Simulation summary

Formula  Space group  System  Functional  Remark  Result
cadmium copper sulfide CdCu₄S₅  #82  -  PBEsol+DMFT  -  largest lasting moment of a d shell in the paramagnet 0.035 μB; largest instantaneous moment of a d shell 0.546 μB; mass enhancement of the quasiparticles 1.038
Zn₄Si₃GeO₁₂  #2  at 2.5 GPa  DSH  -  calculated smallest direct gap 6.614 eV
uranium nickel antimonide UNiSb₂  #129  -  DFT (r2SCAN)  not the ground state; doubtful; without LO-TO splitting  top optical phonon 198 cm⁻¹
YSbCu₂Te₄  #10  -  WC  doubtful: it includes the strain energy of another functional's geometry  energy of formation -0.37 eV per atom
cadmium zinc bismuth antimonide CdZn₂BiSb  #164  -1.5% biaxial strain in the (0001) plane, other dimensions held  DFT (r2SCAN)  -  mean distance to the nearest neighbour 2.788 Å; shortest distance from Cd to its first shell of neighbours 3.051 Å; longest distance from Cd to its first shell of neighbours 3.104 Å
Hf4NbWSe6Te6  P1  -  r2SCAN+rVV10  -  energy of formation -0.94 eV per atom
W5Mo7  P2/m  -2% biaxial strain in the (001) plane  MS2  doubtful  density of states within about 0.4 eV of the Fermi level 0.529 states/eV per atom
SrV2MoO8  C2/m  -2.25% biaxial strain in the (010) plane  MACE-MPA-0 (machine-learned potential)  -  energy relative to the unstrained cell 5.277 meV/atom; mean in-plane stress, positive in tension -2.414 GPa